First-principles data

[hybrid DFT (HSE06)] ordered K0.5Na0.5NbO3 (No. 6): calculated minimum direct band gap = 3.75 eV
[DFT (r2SCAN)] Ti4WSi3 (I4/mcm): incompressibility = 171 GPa